DFT results

rev-vdW-DF2 gives the elementary step CH3NC(CH3)(O)NCH3* + * → CH3NC(CH3)O* + CH3N* on Ru(0001) (remark: not checked against measurements) an energy change of the surface reaction, each species adsorbed on its own of -1.57 eV.